According to DFT-HSE06, interstitial H near the interface of SiO2 on 4H-SiC(1-100) (1.8 Å into the amorphous SiO2 from interface 1, bonded to 1 O at charge +1, bonded to 1 O at charge -1) (remark: one site in one model; the H stays a proton, with its electrons on the stack's own atoms; this method missed its lab check; includes rebonding) has a vertical level above valence band of 4H-SiC (charge 0 to +1) of -0.09 eV, a relaxation energy after the vertical transition (charge 0 to +1) of 1.69 eV and a mass-weighted displacement ΔQ between the charge states (+1/0) of 5.7 amu^½ Å.

At the r2SCAN+rVV10 level, hydroxylated m-HfO2 (-111) surface, terminal OH density 2.3 nm⁻² and bridging OH density 2.3 nm⁻², following replacement of 4.6 OH nm⁻² by Br (1.31 nm² supercell) shows a mean Bader charge before the modification (surface Hf bonded to 1 Br of the added atoms) of 2.72 e, a mean Bader charge after the modification (surface Hf bonded to 1 Br of the added atoms) of 2.67 e, a mean length of the intact back bonds to O before the modification (surface Hf bonded to 1 Br of the added atoms) of 2.165 Å and a mean length of the intact back bonds to O after the modification (surface Hf bonded to 1 Br of the added atoms) of 2.137 Å.

At the HISS level, substitutional C on the O site plus added H near the a-SiO2/a-InGaZnO4 heterointerface (interface model 2) (1.7 Å deep in a-SiO2, measured from interface 1) (remark: one site in one model; the passivant doesn't stay bonded at the defect; includes a wider rearrangement of the stack; an unsure charge correction; the same calculation in HSE06 missed its lab check) shows a transition level above valence band of amorphous InGaZnO4 (+4/+3) of 1.61 eV.

At the B2GP-PLYP-D3(BJ)//ωB97X-D3(BJ) level, electron-impact ion-pair formation from gas-phase ReO3(NH2) producing ReO3⁻ and NH2⁺ (remark: not checked against measurements) shows a thermochemical threshold energy at 0 K of 11.81 eV.

According to rev-vdW-DF2, the reaction CH3CHCH2* → CH3CHCH* + H* on Ni-terminated δ-Ni2Si(100) (axes b < a < c) (remark: this method missed its lab check) has an activation barrier from the adsorbed reactant of 0.93 eV and an energy of the transition state relative to the gas-phase reactant of -0.45 eV.

According to DD-PBE0 on HSE06 geometries, P at the N position in wurtzite AlN [P6_3mc] (charge +1, spin 1/2, about C3v symmetry, nucleus: Al with 3 N at 1.85 Å and 1 P at 2.42 Å, 2.42 Å from the atom with the most spin) (remark: the isotropic part lacks core polarization) has an isotropic ²⁷Al hyperfine coupling a of -36.2 MHz and an axial ²⁷Al hyperfine coupling b (A∥ = a + 2b) of 9.30 MHz.

According to r2SCAN+rVV10, strontium substituted on the hafnium site at the 180° domain wall on (100) in ferroelectric Pca2_1 HfO2 (with the tetragonal pattern reversed and the polar layers in register, charge -2, defect at (0, 0, 0) of the non-polar parent's cell, one defect per 51 Å² of wall) has a shortest bond of Sr (at its best place at the wall) of 2.24 Å, a Bader charge of Sr (at its best place at the wall) of 1.58 e, a shortest bond of Sr (in its preferred domain) of 2.25 Å and a Bader charge of Sr (in its preferred domain) of 1.58 e.

At the ωB97X-D3(BJ) level, gaseous ZnMe(CH2SiMe3)⁻ (doublet, anion of: methyl(trimethylsilylmethyl)zinc) (remark: more diffuse functions might bind the anion more; the ion is at best metastable) shows a Hirshfeld charge on the Zn atom of -0.02 e, a Hirshfeld charge on the methyl ligand of -0.42 e, a Hirshfeld charge on the trimethylsilylmethyl ligand of -0.55 e, a Hirshfeld spin population on the Zn atom of 0.67, a Hirshfeld spin population on the methyl ligand of 0.15 and a Hirshfeld spin population on the trimethylsilylmethyl ligand of 0.18.

According to PW6B95-D3(BJ)//ωB97X-D3(BJ), the gas-phase protolysis Ni(CH2CHCH2)Cp + N2H4 → Ni(NH2NH)Cp + CH3CHCH2 (remark: the same calculation in ωB97M-V missed its lab check on transition metals' reaction enthalpies) has a reaction enthalpy at 298 K of 20.5 kJ/mol.

According to transition-state theory on ωB97M-V//r2SCAN+rVV10, the reaction O-H* + SiCl4 → O-SiCl3* + HCl on amorphous SiO2 with a methylated surface, used as a model of SiOCH, having 2.8 Si-CH3 and 1.4 OH per square nanometer (1.45 nm² supercell, gas pressure 10 Pa) (remark: r2SCAN+rVV10 missed its lab check on sticking probabilities; one patch of a glass that a learned potential made; the slab may have a lower form) has a Arrhenius activation energy of the reaction from the adsorbed state (250 °C) of 1.02 eV, a log10 of the rate constant of the reaction from the adsorbed state in s⁻¹ (250 °C) of 1.5, a log10 of the reverse rate constant in s⁻¹ (250 °C) of -3.2 and a log10 of the reaction probability per collision (250 °C) of -10.5.

According to r2SCAN-D4//ωB97X-D3(BJ), gaseous RhFCl2 (name: dichlorofluororhodium) (remark: not checked against measurements; a ground state's spin is unsure) has an adiabatic ionization energy of 10.05 eV, an adiabatic electron affinity of 3.46 eV and an anion vertical detachment energy of 4.11 eV.

At the DFT-r2SCAN level, oxygen interstitial defect in a-In-Ga-O, In/Ga = 1/5 (at a site where it rests at charge 0 as a peroxide ion, with O bonded to Ga at 1.88 Å, In at 2.13 Å, and O bonded to Ga at 1.86 Å, Fermi level at the conduction band minimum, against ½O2) (remark: a learned potential made the glass; not checked against measurements, and a related check on crystals missed; one site in one model; includes a lasting rearrangement of the glass) shows a formation energy (charge -2) of -1.47 eV.